Calculated properties

formula	space group	case	functional	result
Nb₇TaAs₂P₆	Cm, #8	neutral As vacancy (V_As) (next to 6 Nb), 32-atom cell	DFT-r2SCAN	electronic density of states near the Fermi level (within about 0.4 eV) 0.338 states/eV per atom
Ag₃CdSc₈	C2/m, #12	-	DFT-r2SCAN	electronic density of states near the Fermi level (within about 0.4 eV) 1.384 states/eV per atom; mixing energy relative to Sc₂Cd and Sc₂Ag in the I4/mmm structure 9.768 meV atom⁻¹
BiFeLaBaO₆	Cm, #8	-	DFT-PBEsol	electronic density of states near the Fermi level (within about 0.4 eV) 0.294 states/eV per atom; spin polarisation in the vicinity of the Fermi level -11.82 %; maximum local spin moment 3.292 μ_B
Ti3Rh	Cmcm	Zr substituting for Ti (site 1 of 2), 1 in 24	DFT-HSE06	electronic density of states near the Fermi level (within about 0.4 eV) 0.561 states/eV per atom
Sn12Ge29As	Cm	-	DFT-PBEsol	electronic density of states near the Fermi level (within about 0.4 eV) 0.142 states/eV per atom
NiMo₇	Im3̄m, #229	-	HSEsol	electronic density of states near the Fermi level (within about 0.4 eV) 0.561 states/eV per atom
TiNbWCo9	Amm2	Al substituting for Co (next to 8 Co, 2 Nb and 2 W), 1 in 18	DFT (LDA)	electronic density of states near the Fermi level (within about 0.4 eV) 0.962 states/eV per atom
L21 AlCo₂Ta	-	Pd incorporated on the Co sublattice (Pd_Co), 1 in 16	DFT-PBEsol	electronic density of states near the Fermi level (within about 0.4 eV) 0.594 states/eV per atom; spin polarisation in the vicinity of the Fermi level -6.37 %; net spin magnetic moment per cell 14.49 μ_B; maximum local spin moment 1.021 μ_B
Cu₇Au₅	C2/m, #12	neutral Cu vacancy (V_Cu) (site 4 of 4), 36-atom cell	BEEF-vdW	electronic density of states near the Fermi level (within about 0.4 eV) 0.290 states/eV per atom
ordered HfSe₁.₅Te₀.₅	P3m1, #156	neutral Se vacancy (V_Se) (site 4 of 6), 36-atom cell	DFT-r2SCAN	electronic density of states near the Fermi level (within about 0.4 eV) 0.319 states/eV per atom
TaW3S5Se3	P3m1	-	optB88-vdW	electronic density of states near the Fermi level (within about 0.4 eV) 0.197 states/eV per atom
Al₂Cu₂PdIrTi₂	P4̄m2, #115	Fe incorporated on the Pd sublattice (Fe_Pd), 1 in 4	DFT-HSE06	electronic density of states near the Fermi level (within about 0.4 eV) 0.458 states/eV per atom